Simulation summary

Formula  Symmetry  Theory  Incompressibility [GPa]
Al₇Te₁₀  No. 155  r2SCAN+rVV10  24
YRhInAl₄  No. 123  r2SCAN  98